Simulation summary

formula  system  method  remark  EIS relative to neutral site + H2(g) [eV]  ETS − E(site⁰) − E(H2, gas) [eV]  final-state energy relative to the isolated neutral site and gas-phase H2 [eV]
intact Zn–O bond near the amorphous SiO2/amorphous InGaZnO4 interface  0.6 Å into the amorphous SiO2 from interface 1, total charge 0, reaction: Zn-O + H2 → Zn-H + H-O  RPBE  one path at one site in one model; not checked against measurements  0.09  2.71  2.49